Simulation summary

Crystal, Space group, Case, Functional, Result, observed
rubidium potassium aluminum oxide (Rb2KAlO3), "Cmme, No. 67", -, the RPA on the volume (on r2SCAN's orbitals), V_RPA 18.09 Å³ per atom, -
ThAlSi2, P-3m1, (10-12) surface, r²SCAN, surface formation energy 0.95 J m-2, -
La2Pd2Sn intermetallic, "C2/c, No. 15", -, r²SCAN, ρ 8.29 g/cm3; atomization energy per atom 4.81 eV/atom; N(E_F) 0.264 per eV per atom, -
HgZn2Te3, Cc, -, r2SCAN+rVV10, atomic volume 30.1 Å³ per atom, -
bismuth chromium oxide (Bi14CrO24), "P1, No. 1", -, r²SCAN, atomic volume 16.8 Å³ per atom, -
barium niobium oxide (Ba2NbO4), "I4/mmm, No. 139", -, r²SCAN, ρ 6.36 g/cm3; E_compound − E_competing phases 6 meV atom⁻¹; atomization energy per atom 6.15 eV/atom; N(E_F) 0.30 per eV per atom, -
TaMoCo6 intermetallic, "P-6m2, No. 187", -, r²SCAN, atomic volume 11.8 Å³ per atom, -
Sr2MgTeO6, "C2/m, No. 12", -, r²SCAN, net spin moment 0.00 μ_B/atom, -
Tl2HgSiTe4, "I-42m, No. 121", -, r2SCAN+rVV10, bulk elastic modulus 28 GPa, -
nickel tantalum oxide (NiTaO4), "I41md, No. 109", -, r²SCAN, theoretical minimum direct band gap 0.87 eV, -
manganochromite (MnCr2O4), -, -, r2SCAN+U, maximum local magnetic moment 4.02 Bohr magnetons; saturation magnetization 0.15 T; energy of the lowest non-ferromagnetic order relative to the ferromagnetic state -25.4 meV per magnetic atom, "saturation moment per atom 0.171 μB (spinel, 4 K)"
strontium yttrium osmium oxide (Sr2YOsO6), "P4/mnc, No. 128", -, HSE06, theoretical minimum direct band gap 2.45 eV, -
titanium copper phosphide (TiCu2P), "I41/amd, No. 141", (118) face, r²SCAN, surface formation energy 1.46 J m-2, -
scheelite-type BaMoO4(114) surface, -, -, r²SCAN, surface formation energy 0.53 J m-2, -
ZB InP, -, carriers: electrons, "PBEsol, with HSE06's band energies", "electron mobility along the highest-mobility axis (full matrix elements) 4900 cm²/Vs; electron weighted mobility μ_w (mobility × DOS mass^(3/2)) 120 cm²/Vs; electron transport lifetime τ_tr 260 fs; absolute value of the Seebeck coefficient S at n = 10¹⁸ cm⁻³ (n-type, same model) 150 μV K⁻¹; acoustic-phonon resistivity share ρ_ac/ρ for electrons (nearest 5%) 0.00 %; conduction-band density-of-states mass from the HSE06 band structure 0.09 m_0", -
niobium oxide (Nb3O), "R-3c, No. 167", (20-25) face, r²SCAN, work function φ 3.67 eV, -